DFT results

We ran r²SCAN+D4 on a neutral In interstitial in InGaN2 in R3m (28-atom cell, from the pure elements) and found that its ΔEf is 6.42 eV.
When the (110) surface of zinc-blende ZnS in F-43m (15.2 Å film) is calculated with DFT-HSE06, the calculated minimum direct band gap is 3.603 eV. Measurements on bulk ZnS (sphalerite, F-43m) find a band gap of 3.6 eV (at Γ).